DFT results

crystal & case & method & remark & Al 2p binding energy shift with respect to the same atom without the defect [eV] \\
\hline
amorphous In$_3$GaZn$_2$O$_8$ with an amorphous Al$_2$O$_3$ overlayer & Al atom (bonded to 5 O at 1.85 to 1.91 Å; 2.4 Å from the defect's centre; 0.7 Å into the amorphous Al2O3 from the interface) at an O vacancy (charge +2; 0.4 Å into the amorphous Al2O3 from the interface) in a stack & r²SCAN ΔSCF on HSE06 geometries & atoms' shifts narrowly missed their lab check; one small model of the interface; includes a wider rearrangement of the stack; the frozen core made Al's shifts 12% off in test molecules & 0.51 \\